- InSbS3 (space group Pnma, No. 62), In vacancy defect: HSE06 (remark: further charges may be stable) transition level (+/3+) above Ev 0.62 eV, transition level (+/3+) below Ec 1.52 eV, transition level (3−/+) above Ev 1.28 eV, transition level (3−/+) below Ec 0.87 eV
- HoCu4Cd (space group F-43m), (110) surface, ending in HoCu2Cd over 2 Cu: r²SCAN vacuum work function 3.54 eV